HISS predicts that V_O near the SiO<sub>2</sub>/relaxed Si<sub>0.25</sub>Ge<sub>0.75</sub>(001) interface (0.0 Å into the amorphous SiO2 from interface 1) (remark: one site in one model; one charge is only metastable; the same calculation in HSE06 missed its lab check) has an ε(0/-1) − E<sub>VBM</sub>, Si<sub>0.25</sub>Ge<sub>0.75</sub> of 3.69 eV, an ε(0/-2) − E<sub>VBM</sub>, Si<sub>0.25</sub>Ge<sub>0.75</sub> of 2.57 eV and an ε(-1/-2) − E<sub>VBM</sub>, Si<sub>0.25</sub>Ge<sub>0.75</sub> of 1.46 eV.